Computed values

crystal & case & method & net Bader charge on the adsorbate [e] & work function change on adsorption [eV] & highest harmonic wavenumber of the adsorbate [cm-1] \\
\hline
Mo(CO)6 adsorbed on Mo(110) already carrying 9.1 NH adsorbates per square nanometre & 1.75 nm² of surface per periodic cell & rev-vdW-DF2 & -3.17 & 0.88 & 1963 \\